With r²SCAN+U+rVV10, we obtain for HgFe2Br6Cl2 (space group P-3) an electron affinity of an isolated layer of 6.11 eV, a layer thickness between outermost atomic planes of 9.15 Å, a lattice strain on going from bulk to free-standing monolayer of 0.0 %, a bulk layer spacing d of 9.27 Å and a distance of closest approach between atoms of different layers of 3.72 Å.